First-principles data

crystal & system & method & remark & O 1s core-level shift relative to O bonded to C and Si in gas-phase TEOS [eV] & initial-state part of the O 1s shift (relative to O bonded to C and Si in gaseous Si(OEt)4) [eV] & final-state (screening) part of the O 1s shift (relative to O bonded to C and Si in gaseous Si(OEt)4) [eV] \\
\hline
clean amorphous InGaZnO₄ & O atom (bonded to C and Si, and to Ga of the surface) of intact adsorbed Si(OEt)4, areal coverage of 0.86 per square nanometer & r2SCAN ΔSCF on r2SCAN+rVV10 geometries & not checked against measurements; one small patch, and a learned potential made the glass; at best metastable, as a reacted form is lower & 0.02 & 1.61 & -1.59 \\